| Formula | System | Functional | Remark | Result |
|---|---|---|---|---|
| gas-phase dissociative electron attachment e⁻ + SnH3(vinyl) → SnH2(vinyl) + H⁻ | - | PBE0-D3(BJ)//ωB97X-D3(BJ) | not checked against measurements | thermodynamic threshold (T = 0 K) 2.48 eV |
| freestanding rutile-type GeO2 (P42/mnm) nanosheet with (110) faces and a thickness of 4 cation layers | 2×1 cell, with 1 H2O taken up on each face per 36 Å² cell | r2SCAN on r2SCAN+rVV10 geometries | not checked against measurements | formation energy from bulk rutile (P42/mnm) and free H2O molecules at 0 K 146.8 meV per cation |
| beta-Si3N4 | arsenic on the nitrogen site (As_N), charge -3, spin 1/2, on the N site with 3 Si at a mean 1.74 Å, about C1 symmetry, nucleus: Si with 3 N at 1.78 to 1.84 Å and 1 As at 2.33 Å, 2.33 Å from the atom with the most spin | PBEsol on HSE06 geometries | this charge is never the stable one | site spin magnetisation (Voronoi-cell integration) 0.155 electrons |
| monoclinic Ga2O3 | carbon–carbon defect pair (C_O–C_O), charge -1, at a 3-fold site of O, Ci but nearly C2h symmetry, atom: one of the defect's two C, with 1 C and 3 Ga as neighbours | r²SCAN | - | Einstein wavenumber ν̃_E in the stiffest direction with the remaining atoms held fixed 858 cm⁻¹; Einstein-oscillator wavenumber ν̃_E for one atom vibrating along its second-stiffest axis in an otherwise rigid lattice 729 cm⁻¹; single-atom vibrational frequency in the softest direction with all other atoms frozen 619 cm⁻¹ |
| a-TiO2 slab with 4.1 surface OH per nm² | reaction O-H* + MoCl5 → O-MoCl4* + HCl at a full inhibitor layer of aniline (bound by aniline + OH* → C6H6N* + H2O; 2.7 per nm²), less one molecule per cell,, 1.46 nm² cell | r2SCAN+rVV10 | not checked against measurements; one patch of a glass that a learned potential made | reaction energy to the fully separated products, referenced to the separated reactants -0.62 eV |
| B-doped rocksalt Al0.75Sc0.25N with 2.08% of the cation sites substituted | stress-free, one quasi-random Al35Sc12BN48 cell | r2SCAN+rVV10 | - | volume per cation site 18.16 Å3 |
| AlN | carbon–vacancy defect pair (C_N–V_N), charge +3, spin 1/2, about Cs symmetry, nucleus: Al with 4 N at 1.88 to 1.92 Å, 4.82 Å from the atom with the most spin, mean of 2 alike | HSE06 | - | quadrupole coupling constant CQ(²⁷Al) 2.45 MHz; nuclear quadrupole coupling asymmetry η 0.80; site spin magnetisation (Voronoi-cell integration) 0.006 electrons; spin-up minus spin-down s occupation in the atom's PAW sphere 0.001 electrons; spin-up minus spin-down p occupation in the atom's PAW sphere 0.003 electrons; d-projected spin magnetization within the atom's PAW sphere 0.001 electrons |
| free-standing (10-10) film of 3 cation layers cut from hexagonal (P-3m1) La2O3 | indexed on a 3.9 × 3.9 × 6.1 Å cell, bare | HSE06 on r2SCAN+rVV10 geometries | not checked against measurements; the k-mesh can miss a band edge | IP (average of both sides) 5.61 eV; χ (mean of both faces) 1.56 eV; calculated energy band gap (counting any surface states) 4.04 eV |
| Si | silver–hydrogen defect pair (Ag_Si–H_i), charge -1, spin 1/2, about Cs symmetry, nucleus: Si with 4 Si at 2.36 to 2.37 Å, 3.84 Å from the atom with the most spin, mean of 2 alike | PBEsol on HSE06 geometries | not fully relaxed; the isotropic part lacks core polarization | ²⁹Si Fermi contact term -28.8 MHz; silicon-29 dipolar hyperfine coupling constant (A∥ − A_iso)/2 -3.81 MHz |
| perovskite compound BaTiO3 | (001) film at 0% biaxial strain, space group R3m, pseudocubic axes a ≤ b | PBEsol on r2SCAN+rVV10 geometries | not checked against measurements | average a-axis dynamical effective charge of barium 2.79 e; site-averaged b-axis Born effective charge of barium 2.79 e; average c-axis Born charge of barium 2.80 e; average a-axis dynamical effective charge of titanium 6.20 e; site-averaged b-axis Born effective charge of titanium 6.20 e; average c-axis Born charge of titanium 6.20 e |
| F_i in a-In-Zn-O (In:Zn = 1:5) | at a site where it rests at charge -1 as a fluoride ion, with F bonded to Zn at 1.95 Å, Zn at 2.04 Å, Zn at 2.10 Å, Fermi level at the conduction band minimum, against ½F2 | HISS | a learned potential made the glass; not checked against measurements; one site in one model | charged-state formation energy (q = -1) -3.26 eV |
| V_Si near the HfO2/Si(001) interface | 1.7 Å into the Si from interface 1, the upper (001) face of Si against HfO2, at a site bonded to 4 Si | HSE06 | one site in one model | integrated spin density in charge state +1 1 μB; shortest Si···Si separation across the vacancy, charge state +1 2.68 angstrom; largest atomic Hirshfeld spin population, on Si, charge state +1 0.52 μB |
| a free-standing (111) film of 2 cation layers cut from polar orthorhombic (Pca21) HfO2 | polar axis c, with 4 H2O taken up on each face and 1 × (H⁺ taken off on the positive face and H⁺ added on the negative face) per 45 Å² cell | LDA on r2SCAN+rVV10 geometries | not checked against measurements; some molecules are loosely bound and turn easily; sensitive to the arrangement of H | E_vac at the face with positive polarisation charge referenced to E_vac at the face with negative polarisation charge 0.98 eV |
| N* on Ni/Si-terminated NiSi(111) | - | RPBE//rev-vdW-DF2 | the same calculation in rev-vdW-DF2 missed its lab check | E_f (vs. NH3(g), H2(g)) 0.52 eV |
| bare tetragonal SrTiO3(001), SrO-ended | etch step PF3(g) → F (on 3 Sr and 1 Ti) + PF2 (on 1 O and 2 Sr) (PF3 breaking its P-F bond), 1.21 nm² cell | HSE06-D3(BJ)//r2SCAN+rVV10 | not checked against measurements; the path starts from an adduct; the saddle covers only a later part of the step; the saddle may be that of another motion | activation barrier relative to the initial state 0.04 eV; ETS − E_separated reactants -2.84 eV; overall energy barrier (largest energy rise from any state to any later state) 0.04 eV |
| coincidence interface of Si-terminated CoSi2(111) with N-terminated wurtzite AlN(000-1) | matched at 9:13 surface cells, rotated by 13.9°, AlN strained by 0.7% and 0.7% | r2SCAN+rVV10 | the same calculation in r2SCAN missed its lab check; an idealized interface | W_sep, each face keeping its interfacial atoms 3.73 J m-2 |